formula; symmetry; functional; total magnetic moment per atom [μB per atom]
LiAlCl4; I-4; r²SCAN; 0.00
LuZn4; I4/mmm; r²SCAN; 0.00